{"compound": "Mg4SSeTe2", "space_group": "R3m", "method": "HISS", "computed direct band gap [eV]": 2.789}
{"compound": "Li4AgAu3O4", "space_group": "C2/m", "method": "HSE06 hybrid DFT", "computed VBM–CBM gap [eV]": 1.67}